| Formula | Space group | Case | Functional | Remark | Total spin magnetic moment of the cell [μB] | Maximum spin magnetic moment on a single atom [μB] |
|---|---|---|---|---|---|---|
| GeSiO₄ | Cmmm, no. 65 | neutral Ge vacancy, 24-atom cell | AM05 | doubtful: the moment doesn't fit the electron count, so bands are partly filled on this k-mesh | 3.098 | 0.608 |
| SiGe | P3m1, no. 156 | neutral Ge vacancy (next to 4 Ge), 24-atom cell | DFT (LDA) | doubtful | 0.205 | 0.034 |
| MgScSe₂I | I-4m2, no. 119 | Ti incorporated on the Sc sublattice, 1 in 5 | DFT (PBEsol) | - | 0.998 | 0.748 |
| ferroelectric LiTaO₃ | - | Ti incorporated on the Ta sublattice, 1 in 8 | DFT (LDA) | doubtful | 0.001 | 0.000 |
| CdZnS2 | P3m1 | neutral Zn vacancy, 36-atom cell | DFT (PBEsol) | doubtful: the moment doesn't fit the electron count, so bands are partly filled on this k-mesh | 0.501 | 0.064 |
| Co₄GeSi₃ | R3, no. 146 | Cu incorporated on the Ge sublattice, 1 in 4 | DFT (PBE) | doubtful: the moment doesn't fit the electron count, so bands are partly filled on this k-mesh | 2.752 | 0.226 |
| Ge2SSe3 | C2 | B substituting for Ge (next to 2 S and 2 Se), 1 in 12 | DFT (r2SCAN) | - | 0.949 | 0.144 |
| cubic BAs | F-43m | neutral As interstitial, 32-atom cell | DFT (PBEsol) | doubtful: the moment doesn't fit the electron count, so bands are partly filled on this k-mesh | 0.777 | 0.087 |
| Sc5AlN6 | C2/m | C substituting for N (next to 6 Sc), 1 in 12 | DFT (PBE) | doubtful | 0.078 | 0.028 |
| BaSrHfTiO6 | F-43m | neutral Sr-on-Hf antisite, 40-atom cell | vdW-DF-cx | doubtful: a missing or small moment may come from starting with too little spin, or none | 0.000 | 0.000 |
| Zn₅STe₄ | R3m, no. 160 | Sb incorporated on the Zn sublattice (site 2 of 5), 1 in 20 | DFT (r2SCAN) | - | 1 | 0.290 |
| W₃MoSe₈ | Pmm2, no. 25 | Bi incorporated on the Se sublattice (site 3 of 4), 1 in 16 | DFT (PBEsol) | doubtful | 0.000 | 0.000 |